BaGdCuTe$_{3}$ (Cmcm) by r²SCAN+rVV10 -> site magnetic moment (max.) 7.01 μB, spontaneous magnetization 0.00 T, FM stabilisation energy against the most favourable competing order -4715 meV per magnetic atom